Calculated properties

Crystal & Symmetry & System & Functional & Remark & Result \\
\hline
wurtzite gallium nitride & - & F_{N}, charge +2, no free-carrier scattering, 1e20 defects/cm³, averaged over directions & PBEsol (partly with r2SCAN force constants) + T-matrix and Boltzmann transport & the same calculation in r2SCAN missed its lab check on dopants that give free carriers; the defect's scattering is probably a little low & lattice thermal conductivity at 300 K (free paths limited by boundaries to 20 nm) 15.2 W/(m K); lattice thermal conductivity at 300 K (free paths limited by boundaries to 100 nm) 31.1 W/(m K); lattice thermal conductivity at 300 K (free paths limited by boundaries to 1000 nm) 59.0 W/(m K) \\
zinc-blende indium phosphide & - & Cu_{In}, charge -2, no free-carrier scattering & PBEsol (partly with r2SCAN force constants) + T-matrix and Boltzmann transport & the same calculation in r2SCAN missed its lab check on dopants that give free carriers; the defect's scattering is probably a little low; the change in the bonds probably reaches beyond the atoms calculated & lattice thermal conductivity at 300 K (1e17 defects/cm³) 51.1 W/(m K); lattice thermal conductivity at 300 K (1e18 defects/cm³) 50.6 W/(m K); lattice thermal conductivity at 300 K (1e19 defects/cm³) 46.6 W/(m K); lattice thermal conductivity at 300 K (1e20 defects/cm³) 31.2 W/(m K); lattice thermal conductivity at 300 K (1e21 defects/cm³) 14.9 W/(m K) \\
3C-SiC & F-43m & Cd on C's site, charge +1, 3 unpaired electrons, no free-carrier scattering, 1e20 defects/cm³ & HSE06 (partly with r2SCAN force constants) + T-matrix and Boltzmann transport & the same calculation in r2SCAN missed its lab check on dopants that give free carriers; the defect's scattering is probably a little low; leaves out scattering by the defect's spin or reorientation; may not be converged in the phonon mesh; from a small supercell, whose images affect the defect strongly & lattice thermal conductivity at 300 K (free paths limited by boundaries to 20 nm) 29.3 W/(m K); lattice thermal conductivity at 300 K (free paths limited by boundaries to 100 nm) 63.6 W/(m K); lattice thermal conductivity at 300 K (free paths limited by boundaries to 1000 nm) 106 W/(m K) \\
alpha-Al2O3 & R-3c & Zn on Al's site, charge -1, no free-carrier scattering, 1e20 defects/cm³, averaged over directions & HSE06 (partly with r2SCAN force constants) + T-matrix and Boltzmann transport & the same calculation in r2SCAN missed its lab check on dopants that give free carriers; the defect's scattering is probably a little low & lattice thermal conductivity at 300 K (free paths limited by boundaries to 20 nm) 11.2 W/(m K); lattice thermal conductivity at 300 K (free paths limited by boundaries to 100 nm) 17.5 W/(m K); lattice thermal conductivity at 300 K (free paths limited by boundaries to 1000 nm) 25.2 W/(m K) \\
wurtzite zinc oxide & - & C_{Zn}, charge +2, C relaxed off the site, no free-carrier scattering, 1e20 defects/cm³, averaged over directions & HSE06 (partly with r2SCAN force constants) + T-matrix and Boltzmann transport & the same calculation in r2SCAN missed its lab check on dopants that give free carriers; the defect's scattering is probably a little low; rough, as an atom is too loosely held to be harmonic & lattice thermal conductivity at 300 K (with only the defect's force-constant change) 16.9 W/(m K) \\
zinc-blende aluminum arsenide & - & H_{i}, charge -1, no free-carrier scattering & HSE06 (partly with r2SCAN force constants) + T-matrix and Boltzmann transport & the same calculation in r2SCAN missed its lab check on dopants that give free carriers; the defect's scattering is probably a little low & lattice thermal conductivity at 300 K (1e17 defects/cm³) 99.8 W/(m K); lattice thermal conductivity at 300 K (1e18 defects/cm³) 97.2 W/(m K); lattice thermal conductivity at 300 K (1e19 defects/cm³) 80.0 W/(m K); lattice thermal conductivity at 300 K (1e20 defects/cm³) 41.0 W/(m K); lattice thermal conductivity at 300 K (1e21 defects/cm³) 16.1 W/(m K) \\
zinc-blende gallium antimonide & F-43m & Ge_{Ga}, charge +1, no free-carrier scattering, 1e20 defects/cm³ & HSE06 (partly with r2SCAN force constants) + T-matrix and Boltzmann transport & the same calculation in r2SCAN missed its lab check on dopants that give free carriers; the defect's scattering is probably a little low; the change in the bonds probably reaches beyond the atoms calculated & lattice thermal conductivity at 300 K (free paths limited by boundaries to 20 nm) 4.62 W/(m K); lattice thermal conductivity at 300 K (free paths limited by boundaries to 100 nm) 11.1 W/(m K); lattice thermal conductivity at 300 K (free paths limited by boundaries to 1000 nm) 24.0 W/(m K) \\
C & Fd-3m & Cl on C's site, charge +2, 1 unpaired electron, no free-carrier scattering, 1e20 defects/cm³ & r2SCAN + T-matrix and Boltzmann transport & this method missed its lab check on dopants that give free carriers; leaves out scattering by the defect's spin or reorientation & lattice thermal conductivity at 300 K (free paths limited by boundaries to 20 nm) 59.9 W/(m K); lattice thermal conductivity at 300 K (free paths limited by boundaries to 100 nm) 147 W/(m K); lattice thermal conductivity at 300 K (free paths limited by boundaries to 1000 nm) 260 W/(m K) \\
BN & F-43m & interstitial P, charge +3, no free-carrier scattering, 1e20 defects/cm³ & HSE06 (partly with r2SCAN force constants) + T-matrix and Boltzmann transport & the same calculation in r2SCAN missed its lab check on dopants that give free carriers; the defect's scattering is probably a little low; from a small supercell, whose images affect the defect strongly & lattice thermal conductivity at 300 K (free paths limited by boundaries to 20 nm) 48.6 W/(m K); lattice thermal conductivity at 300 K (free paths limited by boundaries to 100 nm) 101 W/(m K); lattice thermal conductivity at 300 K (free paths limited by boundaries to 1000 nm) 175 W/(m K) \\
wurtzite aluminum nitride & - & C_{N}, charge -1, no free-carrier scattering, averaged over directions & r2SCAN + T-matrix and Boltzmann transport & this method missed its lab check on dopants that give free carriers; the defect's scattering is probably a little low; the change in the bonds probably reaches beyond the atoms calculated & lattice thermal conductivity at 300 K (1e17 defects/cm³) 344 W/(m K); lattice thermal conductivity at 300 K (1e18 defects/cm³) 344 W/(m K); lattice thermal conductivity at 300 K (1e19 defects/cm³) 339 W/(m K); lattice thermal conductivity at 300 K (1e20 defects/cm³) 303 W/(m K); lattice thermal conductivity at 300 K (1e21 defects/cm³) 186 W/(m K) \\
zinc-blende GeSi & F-43m & Cr on Ge's site, ordered model, neutral, 2 unpaired electrons, 1e20 defects/cm³ & HSE06 (partly with r2SCAN force constants) + T-matrix and Boltzmann transport & the same calculation in r2SCAN missed its lab check; leaves out scattering by the defect's spin or reorientation; from a small supercell, whose images affect the defect strongly; the real, disordered material conducts heat much less well & lattice thermal conductivity at 300 K (with only the defect's mass change) 118 W/(m K); lattice thermal conductivity at 300 K (with only the defect's force-constant change) 51.9 W/(m K) \\
rutile tin dioxide & - & Au_{Sn}, charge +1, no free-carrier scattering, 1e20 defects/cm³ & r2SCAN + T-matrix and Boltzmann transport & this method missed its lab check on dopants that give free carriers; the defect's scattering is probably a little low & lattice thermal conductivity at 300 K (perpendicular to c) 34.2 W/(m K); lattice thermal conductivity at 300 K (along c) 50.5 W/(m K) \\
zinc-blende aluminum phosphide & F-43m & Si_{P}, charge -1, no free-carrier scattering & r2SCAN + T-matrix and Boltzmann transport & this method missed its lab check on dopants that give free carriers; the defect's scattering is probably a little low; the change in the bonds probably reaches beyond the atoms calculated & lattice thermal conductivity at 300 K (1e17 defects/cm³) 106 W/(m K); lattice thermal conductivity at 300 K (1e18 defects/cm³) 106 W/(m K); lattice thermal conductivity at 300 K (1e19 defects/cm³) 104 W/(m K); lattice thermal conductivity at 300 K (1e20 defects/cm³) 90.5 W/(m K); lattice thermal conductivity at 300 K (1e21 defects/cm³) 56.3 W/(m K) \\
zinc-blende boron phosphide & - & F_{P}, neutral, F relaxed off the site, 1e20 defects/cm³ & r2SCAN + T-matrix and Boltzmann transport & this method missed its lab check & lattice thermal conductivity at 300 K (with only the defect's mass change) 408 W/(m K); lattice thermal conductivity at 300 K (with only the defect's force-constant change) 132 W/(m K) \\
c-silicon & - & N_{i}, charge +1, no free-carrier scattering & r2SCAN + T-matrix and Boltzmann transport & this method missed its lab check on dopants that give free carriers; rough, as an atom is too loosely held to be harmonic & lattice thermal conductivity at 300 K (1e17 defects/cm³) 164 W/(m K); lattice thermal conductivity at 300 K (1e18 defects/cm³) 159 W/(m K); lattice thermal conductivity at 300 K (1e19 defects/cm³) 133 W/(m K); lattice thermal conductivity at 300 K (1e20 defects/cm³) 71.2 W/(m K) \\
indium gallium zinc oxide (ZnInGaO4) & R3m & Fe_{In}, ordered model, neutral, 5 unpaired electrons, 1e20 defects/cm³ & HSE06 (partly with r2SCAN force constants) + T-matrix and Boltzmann transport & the same calculation in r2SCAN missed its lab check; leaves out scattering by the defect's spin or reorientation; the real, disordered material conducts heat much less well & lattice thermal conductivity at 300 K (perpendicular to c) 26.7 W/(m K); lattice thermal conductivity at 300 K (along c) 18.9 W/(m K) \\